We ran PBE+D3(BJ) on Pd3P2S8 in P-3m1 (-1.5% (0001) biaxial strain, out-of-plane dimension fixed) and found that its static dielectric constant κ is 8.5.
When PdPtGe in I-4m2 is calculated with GGA-PBEsol, the ΔH_f is -0.45 eV/atom.
We ran TPSS on antiperovskite Co3AlC (in the unit cell of MgCo3C) and found that its total magnetic moment per atom is 0.36 μ_B/atom.
When ReTiS2Se2 in P-6m2 (-0.75% biaxial strain parallel to (0001)) is calculated with PBE+D3(BJ) (remark: doubtful), the total magnetic moment per atom is 0.12 μ_B/atom.